DFT results

MEAM (force field) predicts that cubic PtFe15 in Pm-3m, #221 (+1% strain along [001], no Poisson relaxation) has an elastic strain energy of 0.943 meV atom⁻¹ and a σ (uniaxial, tension positive) of 2.495 GPa.
vdW-DF-cx gives monoclinic TaNO2F6 in C2/m, #12 (at a pressure of 1 GPa) a mean atomic volume of 12.5 Å^3/atom.
RPA@r2SCAN predicts that trigonal ordered Mg0.5Zn0.5S in P3m1, #156 has an E_form of -1.42 eV per atom.
AM05 gives BaHfS4 in C2/c (remark: doubtful: it includes the strain energy of another functional's geometry) an E_form of -1.36 eV per atom.
r2SCAN predicts that rhombohedral Mg3Pb4S3Se4 in R3m, #160 (+3.38% shear deformation between [11-20] and [0001]) has an elastic strain energy of 3.555 meV atom⁻¹ and a shear stress of 1.373 GPa.
TM predicts that cubic Au2Se in Pn-3m, #224 has a mean atomic volume of 27.8 Å^3/atom.
HSE06+D3 gives monoclinic SnGeS2Se2 in Cm, #8 (biaxial ε∥ = +1%, (100) plane) a theoretical minimum direct energy gap of 1.362 eV, a directionally averaged hole effective mass (harmonic mean) of 0.560 mₑ, an elastic strain energy of 2.273 meV atom⁻¹ and a half-trace of the in-plane stress tensor (compression negative) of 1.555 GPa.
rMS-RPBEl predicts that tetragonal MgBeZn2Se4 in I-42m, #121 has a directionally averaged hole effective mass (harmonic mean) of 0.368 mₑ.
r2SCAN-L predicts that rhombohedral Li2CaPbCl6 in R3, #146 (uniaxial [0001] strain of +3%) (remark: doubtful) has a directionally averaged hole effective mass (harmonic mean) of 2.837 mₑ.
TM gives rhombohedral Sc2NiAl3 in R-3m, #166 an E_form of -0.56 eV per atom.
optB88-vdW gives CaV2Se4 in Pnma (remark: doubtful: the average over energy may be far from the value at the Fermi level itself, and can even change the other way) a density of states N(E) averaged over approximately EF ± 0.4 eV of 0.717 states/eV per atom.
r2SCAN predicts that tetragonal Pt4NiHg in P4/mmm, #123 has a softest optical mode frequency at q = 0 (negative if unstable) of 49.89 cm⁻¹.
r2SCAN predicts that hexagonal ScFe3B2 in P6/mmm, #191 (remark: doubtful; without LO-TO splitting) has a highest-frequency Γ mode without LO–TO splitting of 667 cm⁻¹.
r2SCANh predicts that RbKCdO2 in I4mm (+3% biaxial strain in the (001) plane) has an optical absorption threshold at 10 per micron of 3.921 eV, a spectral reflectance at 589 nm of 8.823 %, an optical constant n at 589 nm of 1.845, an imaginary part of the refractive index at 589 nm of 0.000, an optical constant n at 193 nm of 1.201 and an imaginary part of the refractive index at 193 nm of 1.207.
HSE06 gives tetragonal InGa2AlAs4 in P-42m, #111 an E_form of -0.48 eV per atom.
LDA gives trigonal Ca3STe2 in P-3m1, #164 an E_form of -1.92 eV per atom.
PBEsol gives trigonal ZrTaSiSn in P3m1, #156 a mean atomic volume of 20.0 Å^3/atom.
PBEsol gives orthorhombic Cr2TaMoC4 in Pmm2, #25 (uniaxial [010] strain of +1.5%) a density of states N(E) averaged over approximately EF ± 0.2 eV of 0.473 states/eV per atom, an elastic strain energy of 4.592 meV atom⁻¹ and a σ (uniaxial, tension positive) of 10.53 GPa.
SevenNet-0 (machine-learned potential) predicts that YbPd2Pt in P4/mmm has a Hill-averaged shear modulus GH of 35.02 GPa, an aggregate Young's modulus Y (VRH) of 96.28 GPa, a C11 of 154.1 GPa, a C12 of 112.1 GPa, a C13 of 113.1 GPa and a C33 of 167.9 GPa.
PET-OMat-S (machine-learned potential) predicts that Mg2Cd3S4Te in R3m has a softest optical mode frequency at q = 0 (negative if unstable) of 27.44 cm⁻¹.
MACE-MPA-0 (machine-learned potential) predicts that tetragonal Ag5Cu in P4/mmm, #123 has a Hill-averaged shear modulus GH of 27.61 GPa, an aggregate Young's modulus Y (VRH) of 74.90 GPa, a C11 of 130.2 GPa, a C12 of 51.15 GPa, a C13 of 79.62 GPa and a C33 of 101.8 GPa.
PBEsol0 gives triclinic C14H12Br4 in P-1, #2 (at a pressure of 1.5 GPa) a theoretical band gap of 3.82 eV.
PET-MAD-S 1.6 (machine-learned potential) predicts that tetragonal MgPd5Cd2 in I4/mmm, #139 (at the lattice parameters of MgPd5Zn2) has a Hill-averaged shear modulus GH of 53.18 GPa, an aggregate Young's modulus Y (VRH) of 146.5 GPa, a C11 of 271.7 GPa, a C12 of 123.1 GPa, a C13 of 196.1 GPa and a C33 of 223.6 GPa.
TM gives BC8 Si (uniaxial [110] strain of -3%) an elastic strain energy of 8.442 meV atom⁻¹ and a σ (uniaxial, tension positive) of -4.882 GPa.